formula  space group  case  method  remark  result
monoclinic HfO$_2$  P2$_1$/c  O vacancy defect, on O bonded to 4 Hf at 2.20 Å on average, magnetization 1 μB per cell at charge +1 and 0 μB per cell at charge 0, not the lowest-energy form at charge +1  HISS  such barriers missed their lab check, and real ones can be far lower  classical thermal barrier for electron capture from the 1D configuration-coordinate model, starting charge state +1 0.36 eV; nonradiative electron capture barrier in the Marcus approximation, charge state +1 before capture 0.34 eV
InGaZnO4  P2/m  Al on Ga's site next to a vacancy of O, with its cations ordered, on the O site with 1 Ga + 3 In neighbours at a mean 2.15 Å, net spin 0 μB at charge +2 and 1 μB at charge +1  HSE  one charge is never the lowest (negative U); the pair isn't bound at some charges; from an extrapolated curve; such barriers missed their lab check, and real ones can be far lower  classical thermal barrier for electron capture from the 1D configuration-coordinate model, starting charge state +2 0.12 eV; nonradiative electron capture barrier in the Marcus approximation, charge state +2 before capture 0.14 eV; activation barrier for capture of a hole at charge +1, Marcus model 1.26 eV
beta-Si3N4  P63/m  Ti on Si's site, net spin 0 μB at charge 0 and 1 μB at charge -1  HISS  such barriers missed their lab check, and real ones can be far lower  classical thermal barrier for electron capture from the 1D configuration-coordinate model, starting charge state 0 1.32 eV; nonradiative electron capture barrier in the Marcus approximation, charge state 0 before capture 1.19 eV; activation barrier for capture of a hole at charge -1, Marcus model 2.47 eV
diamond cubic Si  -  Ca interstitial defect, M$_{tot}$ = 1 μ_B at q = +1, M$_{tot}$ = 2 μ_B at q = 0  HSE  the spin is unsure; depends on the cell's size; from an extrapolated curve; such barriers missed their lab check, and real ones can be far lower  classical thermal barrier for electron capture from the 1D configuration-coordinate model, starting charge state +1 0.01 eV
4H-SiC  -  Se incorporated on the C sublattice, hexagonal C site, spin moment 0 μB in charge state +2 and 1 μB in charge state +1  HSE  such barriers missed their lab check, and real ones can be far lower  classical hole-capture energy barrier from the crossing of the configuration-coordinate curves, initial charge +1 1.48 eV
wurtzite GaN  P63mc  vacancy of N next to interstitial H, net spin 0 μB at charge +2 and 1 μB at charge +1  HISS  one charge is never the lowest (negative U); one vibration describes it poorly; such barriers missed their lab check, and real ones can be far lower  classical hole-capture energy barrier from the crossing of the configuration-coordinate curves, initial charge +1 1.14 eV
wurtzite ZnO  -  O vacancy defect, M$_{tot}$ = 0 μ_B at q = +2, M$_{tot}$ = 1 μ_B at q = +1  DD-r2SCAN  one charge is never the lowest (negative U); from an extrapolated curve; such barriers missed their lab check, and real ones can be far lower  classical thermal barrier for electron capture from the 1D configuration-coordinate model, starting charge state +2 0.00 eV; nonradiative electron capture barrier in the Marcus approximation, charge state +2 before capture 0.01 eV; activation barrier for capture of a hole at charge +1, Marcus model 0.32 eV
beta-Ga$_2$O$_3$  C2/m  C interstitial defect, total magnetic moment 0 μB for q = 0 and 1 μB for q = -1, metastable configuration at q = 0  r²SCAN  a lower electronic state was found; one vibration describes it poorly; the host also self-traps holes; such barriers missed their lab check, and real ones can be far lower  classical hole-capture energy barrier from the crossing of the configuration-coordinate curves, initial charge -1 0.68 eV
alpha-quartz SiO2  P3221  Re on Si's site, net spin 4 μB at charge -1 and 3 μB at charge -2, in a metastable form at charge -1  r²SCAN  a lower electronic state was found; one vibration describes it poorly; such barriers missed their lab check, and real ones can be far lower  classical thermal barrier for electron capture from the 1D configuration-coordinate model, starting charge state -1 0.84 eV
diamond-cubic Ge  Fd$\bar{3}$m  substitutional Rh dopant, M$_{tot}$ = 0 μ_B at q = +1, M$_{tot}$ = 1 μ_B at q = 0  DD-r2SCAN  the carrier changes its orbital on the way; from an extrapolated curve; such barriers missed their lab check, and real ones can be far lower  classical thermal barrier for electron capture from the 1D configuration-coordinate model, starting charge state +1 0.29 eV; classical hole-capture energy barrier from the crossing of the configuration-coordinate curves, initial charge 0 0.05 eV